| Formula | System | Theory | ⟨d(C–Hf)⟩ over 4 Hf neighbors of the defect C [Å] |
|---|---|---|---|
| m-HfO2 | C_O defect, charge state -2, 4-fold coordinated O site, C1 symmetry | HSE06 at r2SCAN's lattice | 2.114 |